First-principles data

ordered Sr2.5Ca0.5Ag2In in C2/m
functional: PBEsol
enthalpy of formation: -0.3 eV per atom

In4TeSeS2 in R3m
functional: PET-MAD-S 1.6+D3(BJ) (machine-learned potential)
enthalpy of formation: -0.6 eV per atom

Ta2ZnGa3 in R-3m
functional: vdW-DF2
enthalpy of formation: 0.2 eV per atom

ZrRh2 in P6_3/mmc
functional: PBEsol
enthalpy of formation: -0.7 eV per atom

Na2YScS4 in P2/m
functional: r²SCAN
enthalpy of formation: -2.1 eV per atom

LiNbRhTl in F-43m
functional: PBEsol
enthalpy of formation: -0.2 eV per atom

Pb8S3Se4Te in R3m
functional: LDA
remark: doubtful: it includes the strain energy of another functional's geometry
enthalpy of formation: -0.5 eV per atom

Ca2Zn2AsS2Cl in Imm2
functional: OFR2
remark: doubtful: it includes the strain energy of another functional's geometry
enthalpy of formation: -1.2 eV per atom

Sr6Bi3I2Br in C2/m
functional: r2SCAN+D3(BJ)-ATM
enthalpy of formation: -1.6 eV per atom

CaSn2N2 in R-3m
functional: SevenNet-l3i5+D3(BJ) (machine-learned potential)
remark: doubtful: it relaxed to a cell whose proportions differ from the given one's by over 8%
enthalpy of formation: -0.5 eV per atom

SrCuSi in P6_3/mmc
functional: r²SCAN
enthalpy of formation: -0.4 eV per atom

NaPtPS4 in I4/mcm
functional: r2SCAN+D3(BJ)-ATM
enthalpy of formation: -0.7 eV per atom

Sr2CdH6 in Fm-3m
functional: PET-OMAD-S (machine-learned potential)
enthalpy of formation: -0.3 eV per atom

TaAgPd in Ama2
functional: HSE06
enthalpy of formation: -0.1 eV per atom

ordered In0.75Ga0.25Sb in R3m
functional: HSE06
remark: doubtful: it includes the strain energy of another functional's geometry
enthalpy of formation: -0.2 eV per atom

YSc2GaN4 in Pm
functional: LDA
remark: doubtful: it includes the strain energy of another functional's geometry
enthalpy of formation: -1.7 eV per atom

YAl2 in P6/mmm
functional: PBEsol
enthalpy of formation: -0.5 eV per atom
measured: YAl2 (Fd-3m): formation enthalpy = -151 kJ/mol (298 K)

SrLaAg2Sb2 in P-3m1
functional: LDA
enthalpy of formation: -0.8 eV per atom

MgMo2Rh3 in P4/mmm
functional: SevenNet-l3i5 (machine-learned potential)
enthalpy of formation: -0.3 eV per atom

SnZnS2 in P6_3mc
functional: SCAN+rVV10
enthalpy of formation: -0.6 eV per atom

Ni3InSi2 in P6/mmm
functional: r²SCAN
enthalpy of formation: -0.4 eV per atom

Mg2HgO3 in C2/c
functional: HSE06
remark: doubtful: it includes the strain energy of another functional's geometry
enthalpy of formation: -1.8 eV per atom

Pb3STeSe in C2/m
functional: HSE06
enthalpy of formation: -0.5 eV per atom

InGa4AsN3Sb in Cm
functional: PET-OMAD-S (machine-learned potential)
enthalpy of formation: -0.1 eV per atom